DFT results

Within r2SCAN, Cs2Cu3ZnF12 [R-3m] is found to have a volume of 15 Å³/atom.
AuIrSr₃ [C2/m] was studied in r2SCAN, where its volume equals 33 Å³/atom.
Pu₃CdRb₂O₁₂ [P1] was studied in r2SCAN, where its volume equals 18 Å³/atom.
Within r2SCAN+rVV10, HfLaCa₂As₄ [P2/m] is found to have a volume of 25 Å³/atom.
Within r2SCAN, Sn₄PdCa [Cmmm] is found to have a volume of 26 Å³/atom.
SnRb₄SiTe₆ [P1] was studied in r2SCAN+rVV10, where its volume equals 41 Å³/atom.
Within r2SCAN, Zr6MoRh [I4/mmm] is found to have a volume of 21 Å³/atom.
Within r2SCAN+rVV10, GdLi₃At₆ [C2] is found to have a volume of 36 Å³/atom.